Calculated properties

crystal	symmetry	system	functional	remark	result
LaPtSr₂	P4/nmm	-	r2SCAN	-	E_form -0.6 eV/atom
Ca₆O₈Ta	Fm-3m	V_O⁰, O-rich	r2SCAN	-	E_f 6.3 eV
Ca₃NPd	Pnma	-	r2SCAN	-	bulk modulus 59 GPa
Ti5NbFe4	P4/mmm	-	r2SCAN	-	crystal elongation from the Wulff construction 1; particle flatness (Wulff model) 1.23; surface area fraction of the dominant form on the equilibrium crystal shape 27 %; mean surface energy of the equilibrium morphology 2.60 J/m^2; E_f of a 5 nm nanoparticle 0.122 eV/atom; ECS sphericity 0.94
(111)-oriented Pb₇Rh₃ surface	Im-3m	-	r2SCAN	-	work function Φ 3.9 eV
AgCdInSe3	Cm	(112) surface	r2SCAN+rVV10	-	surface energy σ 0.5 J/m^2
strontium aluminum niobate	Fm-3m	V_O⁰, O-rich	r2SCAN	-	E_f 6.9 eV
ferroelectric orthorhombic zirconia	-	Cl_O	the study of a defect in DD-RSH-CAM (with r2SCAN's lattice and size correction)	-	EC − ED (DD-RSH-CAM) 0.83 eV; defect acceptor level above the VBM (DD-RSH-CAM) 5.62 eV; depth of the deepest CTL from the closest band edge (DD-RSH-CAM functional) 0.83 eV
Ba15SrMn8I48	P1	-	r2SCAN+U+rVV10	the magnetic order is undecided	largest local moment 4.61 μB; net magnetization 0.04 T; FM stabilisation energy against the most favourable competing order -1 meV per magnetic atom
(001)-oriented O₃₂SbV₈Y₇ surface	I-4	-	r2SCAN	-	surface energy σ 0.7 J/m^2
Ti4ZnN2	R-3m	(10-17) surface	r2SCAN	-	surface energy σ 1.7 J/m^2
Cu2GaAlSe4	I-4	neutral Cu vacancy, Cu-rich	r2SCAN	-	E_f 0.2 eV
CrGeO4	I41md	-	HSE06	-	calculated band gap 1.2 eV
Ba₂MoNpO₆	I4/m	-	r2SCAN+U	-	atomic volume 15 Å^3/atom
In2Te	P-3m1	-	RPA on RPBE's orbitals, for r2SCAN's lowest face	-	surface formation energy calculated within the random-phase approximation (RPA) 0.32 J/m^2
(100)-oriented N₃TaZn₂ surface	Cmc2₁	-	r2SCAN+rVV10	-	E_vac − E_VBM 5.8 eV